At the PBEsol on HSE06 geometries level, a Mn interstitial in diamond cubic Si in Fd-3m, No. 227 (charge 0, spin 3/2, about C3v symmetry, nucleus: Mn with 10 Si at 2.42 to 2.79 Å, part of the defect and with the most spin) shows a net spin within the atom's Voronoi cell of 2.728 electrons.